Within r²SCAN, the Ca4RhAg (010) surface in #15 (2 Ca termination above Ag) is found to have a scalar surface stress ½ Tr f (positive if tensile) of -0.2 N/m. Within r²SCAN, the TiFeIrIn (110) surface in #216 (TiFeIrIn termination above TiFeIrIn) is found to have a scalar surface stress ½ Tr f (positive if tensile) of 2.4 N/m. the LaCoAl4 (100) surface in #51 (half a layer of Al termination above Al and LaCoAl) was studied in r²SCAN, where its scalar surface stress ½ Tr f (positive if tensile) equals 0.2 N/m. the NdPdSn (100) surface in #62 (Nd termination above PdSn) was studied in r²SCAN, where its scalar surface stress ½ Tr f (positive if tensile) equals 0.7 N/m. Within r²SCAN, the CuPtPSe2 (100) surface in #36 (CuPtPSe2 termination above CuPtPSe2) is found to have a scalar surface stress ½ Tr f (positive if tensile) of 0.1 N/m. Within r²SCAN, the Sr2Pb2EuCu3O8 (101) surface in #123 (half a layer of Eu termination above PbO) is found to have a scalar surface stress ½ Tr f (positive if tensile) of 1.3 N/m. Within r²SCAN, the (101) surface of PrRh2Ge2 in I4/mmm (ending in half a plane of Pr over Rh) is found to have a scalar surface stress ½ Tr f (positive if tensile) of 0.4 N/m. Within r²SCAN, the LaMgSi2 (116) surface in #141 (Si termination above Si and La) is found to have a scalar surface stress ½ Tr f (positive if tensile) of 1.3 N/m. Within r²SCAN+rVV10, the BaAu2SbAs (100) surface in #11 (Sb termination above BaAuAs) is found to have a scalar surface stress ½ Tr f (positive if tensile) of 1.4 N/m. The (010) surface of AgCuS in Pnma (ending in AgCuS over AgCuS) was studied in r²SCAN, where its scalar surface stress ½ Tr f (positive if tensile) equals -0.3 N/m. Within r²SCAN, the (100) surface of Sr3Pt4Si2 in C2/m (ending in half a plane of Sr over Sr and PtSi) is found to have a scalar surface stress ½ Tr f (positive if tensile) of 0.5 N/m. the Rh3PdIn4 (10-11) surface in #166 (half a layer of Pd termination above In) was studied in r²SCAN, where its scalar surface stress ½ Tr f (positive if tensile) equals 1.5 N/m.